First-principles data

When the reaction Mo(PhEt)2* → Mo(PhEt)* + PhEt* on Mo(111) (PhEt: ethylbenzene) is calculated with r2SCAN+rVV10//rev-vdW-DF2 (remark: the same calculation in rev-vdW-DF2 missed its lab check), the transition-state energy relative to the gas-phase reactant is -2.81 eV.
We ran RPBE//rev-vdW-DF2 on the dissociation of adsorbed CH₃CH₂I to adsorbed CH₂CH₂I and H on Ru(0001) with 2.5 preadsorbed acetylacetonate ligands per nm² (1.59 nm² cell, acac: acetylacetonate) (remark: the barrier may be too high, as the path starts above the reactants' lowest state) and found that its transition-state energy relative to the gas-phase reactant is 1.63 eV.